Simulation summary

formula & case & theory & remark & isotropic part of the ⁹³Nb hyperfine tensor [MHz] & anisotropic hyperfine constant b of ⁹³Nb (A∥ = a + 2b) [MHz] \\
\hline
monoclinic ZrO$_{2}$ & $\mathrm{N_{O}}$–$\mathrm{Nb_{Zr}}$, charge +1, spin 1/2, on the O site with 3 Zr at a mean 2.09 Å, about C1 symmetry, nucleus: Nb with 6 O at 1.91 to 2.23 Å and 1 N at 2.02 Å, part of the defect, 2.02 Å from the atom with the most spin & DD-PBE0 on HSE06 geometries & transition-metal guests' couplings missed their lab check; this charge is never the stable one & -44.9 & -2.83 \\